Computed values

When the product complex of the gas-phase protolysis Ru(MeCp)2 + N2H4 → Ru(NH2NH)(MeCp) + MeCpH (singlet; MeCpH: 1-methylcyclopentadiene) is calculated with ωB97X-D3(BJ), the distance between the Ru and C atoms whose bond is broken in the reaction is 2.13 Å, the Mayer bond order (MBO) of the Ru–C bond cleaved during the reaction is 1.44, the distance between the H and N atoms whose bond is broken in the reaction is 2.80 Å, the Mayer bond order (MBO) of the H–N bond cleaved during the reaction is 0.00, the r(Ru–N) for the bond made in the reaction is 2.04 Å and the MBO(Ru–N) for the bond formed during the reaction is 1.30.
We ran ωB97X-D3(BJ) on the reactant complex of the gas-phase reaction Ru(C2H5)Cp(CO)2 + Si(CH3)(OSiH3)3 → Ru(C2H5)(CH3)(CO)2 + Si(OSiH3)3(cyclo[CHCHCHCHCH]) (singlet; second reactant: a molecular model of a methyl; surface modeled: a low-k organosilicate) and found that its distance between the Ru and C atoms whose bond is broken in the reaction is 2.25 Å, its Mayer bond order (MBO) of the Ru–C bond cleaved during the reaction is 1.85, its distance between the Si and C atoms whose bond is broken in the reaction is 1.84 Å, its Mayer bond order (MBO) of the Si–C bond cleaved during the reaction is 1.23, its r(Ru–C) for the bond made in the reaction is 4.83 Å and its MBO(Ru–C) for the bond formed during the reaction is 0.00.
When the transition state of the gas-phase reaction Ru(C2H5)Cp(CO)2 + Si(NH2)(OSiH3)3 → Ru(NHSi(OSiH3)3)Cp(CO)2 + C2H6 (singlet path, step 2 of 3; second reactant: a molecular model of an amino group on oxide; surface modeled: silicon oxynitride) is calculated with ωB97X-D3(BJ), the distance between the Ru and C atoms whose bond is broken in the reaction is 3.69 Å, the Mayer bond order (MBO) of the Ru–C bond cleaved during the reaction is 0.03, the distance between the H and N atoms whose bond is broken in the reaction is 2.85 Å, the Mayer bond order (MBO) of the H–N bond cleaved during the reaction is 0.00, the r(Ru–N) for the bond made in the reaction is 2.60 Å and the MBO(Ru–N) for the bond formed during the reaction is 0.09.